First-principles data

Within ωB97X-D3(BJ), the transition state of the gas-phase protolysis SiBr4 + CH3CH2OH → SiBr3OCH2CH3 + HBr (singlet path) is found to have a r(H–Br) for the bond being formed of 1.86 angstrom and a MBO(H···Br) for the bond being formed of 0.38. Within ωB97X-D3(BJ), the encounter complex in the gas-phase protolytic reaction of BBr3 with CH3CH2OH yielding BBr2OCH2CH3 and HBr (in the singlet electronic state) is found to have a H-Br internuclear distance for the bond formed in going from reactants to products of 2.67 angstrom and a Mayer bond order of the new H–Br bond made by the reaction of 0.03. Within ωB97X-D3(BJ), the encounter complex in the gas-phase protolytic reaction of Sc(OH)2Br with H2O yielding Sc(OH)3 and HBr (in the singlet electronic state) is found to have a H-Br internuclear distance for the bond formed in going from reactants to products of 2.80 angstrom and a Mayer bond order of the new H–Br bond made by the reaction of 0.04. Within ωB97X-D3(BJ), the addition reaction WO2Cl2 + HBr → WO(OH)BrCl2 in the gas phase is found to have an interatomic distance of the former H–Br bond in the product of 3.11 angstrom, a H-Br Mayer BO (cleaved bond, product) of 0.00, a d(W–Br) of the new bond in the product of 2.46 angstrom, a W–Br Mayer bond order in the product (new bond) of 1.00, a d(H–O) of the new bond in the product of 0.96 angstrom and a H–O Mayer bond order in the product (new bond) of 0.93.